Calculated properties

According to harmonic transition-state theory on r2SCAN+rVV10//rev-vdW-DF2, the reaction Ru(C2H5)Cp(CO)2* → Ru(C2H4)Cp(CO)2* + H* on Ru(0001) (remark: the same calculation in rev-vdW-DF2 missed its lab check on barriers) has a log10 of the forward rate constant in s⁻¹ (200 °C) of 6.9, a log10 of the forward rate constant in s⁻¹ (300 °C) of 8.0, a log10 of the forward rate constant in s⁻¹ (400 °C) of 8.7, a log10 of the backward rate constant in s⁻¹ (300 °C, per site at unit coverages) of -8.1 and a log10 of the reaction probability per collision from the gas (300 °C) of 0.0.
According to harmonic transition-state theory on optB88-vdW//rev-vdW-DF2, loss of one Cl atom from adsorbed SiCl3I to the surface, forming SiCl2I* and Cl*, on Si-terminated WSi2(112) in the tetragonal phase (remark: the same calculation in rev-vdW-DF2 missed its lab check on barriers) has a log10 of the forward rate constant in s⁻¹ (200 °C) of 7.9, a log10 of the forward rate constant in s⁻¹ (300 °C) of 8.9, a log10 of the forward rate constant in s⁻¹ (400 °C) of 9.6, a log10 of the backward rate constant in s⁻¹ (300 °C, per site at unit coverages) of -5.1 and a log10 of the reaction probability per collision from the gas (300 °C) of -2.7.
At the harmonic transition-state theory on r2SCAN+rVV10//rev-vdW-DF2 level, BC* → B* + C* on CoSi2(111) (Si-terminated) (remark: the same calculation in rev-vdW-DF2 missed its lab check on barriers) shows a log10 of the forward rate constant in s⁻¹ (200 °C) of -9.3, a log10 of the forward rate constant in s⁻¹ (300 °C) of -5.4 and a log10 of the forward rate constant in s⁻¹ (400 °C) of -2.7.
At the harmonic transition-state theory on rev-vdW-DF2 level, Al(CH3)2* + RuCl2(CO)3* → Al(CH3)2Cl* + RuCl(CO)3* on RuAl(100) (Al termination) (remark: this method missed its lab check on barriers; close to its periodic image, so may depend on the cell's size; no saddle, as the path falls straight to the products) shows a log10 of the forward rate constant in s⁻¹ (200 °C, per site at unit coverages) of 13.0, a log10 of the forward rate constant in s⁻¹ (300 °C, per site at unit coverages) of 13.1, a log10 of the forward rate constant in s⁻¹ (400 °C, per site at unit coverages) of 13.1 and a log10 of the backward rate constant in s⁻¹ (300 °C, per site at unit coverages) of 3.1.
At the harmonic transition-state theory on rev-vdW-DF2 level, the surface reaction TiI4(ads) + H(ads) → TiI3(ads) + HI(ads) on Si-terminated TiSi(210) (lattice parameters b < c < a) (remark: this method missed its lab check on barriers; probably too high; no saddle, and the path may rise further) shows a log10 of the forward rate constant in s⁻¹ (200 °C, per site at unit coverages) of -7.1, a log10 of the forward rate constant in s⁻¹ (300 °C, per site at unit coverages) of -3.3, a log10 of the forward rate constant in s⁻¹ (400 °C, per site at unit coverages) of -0.7 and a log10 of the backward rate constant in s⁻¹ (300 °C, per site at unit coverages) of 4.6.
At the harmonic transition-state theory on rev-vdW-DF2 level, the reaction RhCp(CO)2* → Rh(cyclo[CCHCHCHCH])(CO)2* + H* on Rh(111) precovered with 5.1 H per nm² (cell cross-section 1.57 nm^2) (remark: this method missed its lab check on clean surfaces' barriers; may be too fast, as any rise to the separated fragments isn't counted) shows a log10 of the forward rate constant in s⁻¹ (200 °C) of 8.0, a log10 of the forward rate constant in s⁻¹ (300 °C) of 8.7, a log10 of the forward rate constant in s⁻¹ (400 °C) of 9.2 and a log10 of the reaction probability per collision from the gas (300 °C, if the layer doesn't block it) of 0.0.
At the harmonic transition-state theory on RPBE//rev-vdW-DF2 level, the reaction CoCp(CO)2* + H* → Co(CO)2* + CpH* on Co(0001) (remark: only an estimate, as no saddle converged) shows a log10 of the forward rate constant in s⁻¹ (200 °C, per site at unit coverages) of -15.0, a log10 of the forward rate constant in s⁻¹ (300 °C, per site at unit coverages) of -10.0, a log10 of the forward rate constant in s⁻¹ (400 °C, per site at unit coverages) of -6.5 and a log10 of the backward rate constant in s⁻¹ (300 °C, per site at unit coverages) of -4.5.
At the harmonic transition-state theory on r2SCAN+rVV10//rev-vdW-DF2 level, the reaction SiCl2I* → SiCl2* + I* on Si-terminated hexagonal MoSi2(10-11) (remark: the same calculation in rev-vdW-DF2 missed its lab check on barriers; the surface itself rearranges) shows a log10 of the forward rate constant in s⁻¹ (200 °C) of 11.4, a log10 of the forward rate constant in s⁻¹ (300 °C) of 11.6, a log10 of the forward rate constant in s⁻¹ (400 °C) of 11.8 and a log10 of the backward rate constant in s⁻¹ (300 °C, per site at unit coverages) of 4.1.